1. aqueous-phase [Cu(C₆H₈N₃O₂)(H₂O)], distorted trigonal planar, singlet, ligand bound by 1 amine N and 1 ring N, protonated at ring N; ligand, in any protonation state: L-histidinate: ωB97M-V/SMD//B3LYP-D4 with no outer waters Wiberg bond order from Cu to the ligand's ring N 0.23, Wiberg bond order from Cu to the ligand's amine N 0.13, Wiberg bond order from Cu to water 0.14